A zinc atom occupying an aluminum lattice site (8-fold site) in rhombohedral LaPt₄Al₃ (R3̄m, no. 166) (sublattice concentration 1/21) was studied in optB88-vdW (remark: doubtful: it includes the strain energy of another functional's geometry), where its substitution energy E_sub equals 1.15 eV.
Within PBEsol, an yttrium atom occupying a calcium lattice site in orthorhombic Ca₂Cu₃O₅ (Cmmm, no. 65) (sublattice concentration 1/8) is found to have a substitution energy E_sub of -2.05 eV.
An yttrium atom occupying a platinum lattice site in Cu3Au-type PtCu₃ (sublattice concentration 1/8) was studied in HSE06, where its substitution energy E_sub equals 0.79 eV.
Within PBEsol, a copper atom occupying a manganese lattice site in hexagonal MnIr₃ (P6̄m2, no. 187) (sublattice concentration 1/9) is found to have a substitution energy E_sub of 1.56 eV.
P substituting for N (site 2 of 3) in Ti8N4O (P-4m2) (1 in 8) was studied in HSE06, where its substitution energy E_sub equals 3.56 eV.
Within PBEsol, a gold atom occupying a zinc lattice site in tetragonal Ti₂CoZn (P4/mmm, no. 123) (sublattice concentration 1/8) (remark: doubtful: the cells may be in different spin or electronic states, so their differences needn't come from the stated change) is found to have a substitution energy E_sub of -0.20 eV.
Within r²SCAN, a magnesium atom occupying a titanium lattice site in trigonal TiSi₂ (P3₂12, no. 153) (sublattice concentration 1/9) is found to have a substitution energy E_sub of 2.81 eV.
A bismuth atom occupying an antimony lattice site in orthorhombic AuSb (Pnma, no. 62) (sublattice concentration 1/16) was studied in HSE06 (remark: doubtful: it includes the strain energy of another functional's geometry), where its substitution energy E_sub equals 0.00 eV.